BaWN₃ in C2/m, monoclinic; r2SCAN, harmonic; lowest Γ-point optical phonon frequency (r2SCAN, negative if imaginary) 22 cm⁻¹; highest q = 0 phonon frequency from the analytic part of the r2SCAN dynamical matrix 1300 cm⁻¹; lowest cell-doubling phonon frequency (r2SCAN, negative if imaginary) 24 cm⁻¹; largest-magnitude imaginary frequency in the r2SCAN phonon spectrum (shown as negative, 0 if none) -30 cm⁻¹; highest phonon frequency calculated with r2SCAN 1303 cm⁻¹